Calculated properties

amorphous InGaZnO$_4$ with 6.9 OH groups/nm², surface Ga atom (bonded to 3 O, and to Cl of the adsorbate; 1.3 Å below the adsorbate-free surface's top heavy atom) beside reacted Si2Cl6 (split into Cl5Si2 (on O) and Cl (on Ga)), coverage 0.86 × 10¹⁴ cm⁻² by r2SCAN on r2SCAN+rVV10 geometries (remark: one small patch, and a learned potential made the glass; the surface is metastable, as it has a lower form; other products may be lower) -> ground-state Bader charge of Ga 1.82 e, q$_{Bader}$(Ga) with the core hole (hole charge included) 2.19 e
single Ga adatom on substrate-free graphene with a Stone-Wales defect, as adsorbed by r2SCAN+rVV10 -> atoms-in-molecules (AIM) charge on Ga 0.57 e, nearest-neighbor Ga–C distance 2.45 Å